Crystal & Space group & Theory & Net moment [μB per atom] \\
\hline
cubic MnCu$_4$In & F$\bar{4}$3m, cubic & LDA & 0.66 \\
rhombohedral praseodymium orthochromite & R$\bar{3}$c, rhombohedral & PBEsol+SOC & 0.99 \\